{"formula": "amorphous oxide of In and Zn in the atomic ratio 1:3", "case": "O atom (of those within 4 Å) whose 1s level changes most at an O vacancy (charge 0)", "xc": "LAK on r2SCAN geometries", "remark": "such values missed their lab check; a learned potential made the glass; most sites may ionize in a larger cell; some sites aren't minima in HSE06; some sites include a lasting rearrangement of the glass", "11-site mean of the magnitude of C_Q = eQV_zz/h for O-17 bound to 1 In and 3 Zn [MHz]": 2.23, "mean abs(C_Q) of ¹⁷O over 7 sites coordinated by 4 Zn [MHz]": 2.21}
{"formula": "amorphous phase of In-Ga-Zn-O with 5:1:6 cation stoichiometry", "case": "O atom (of those within 4 Å) whose 1s level changes most at an O vacancy (charge 0)", "xc": "HSE06 on r2SCAN geometries", "remark": "such values missed their lab check; a learned potential made the glass; some sites may ionize in a larger cell; some sites include a lasting rearrangement of the glass", "5-site mean of the magnitude of C_Q = eQV_zz/h for O-17 bound to 1 In and 3 Zn [MHz]": 2.80}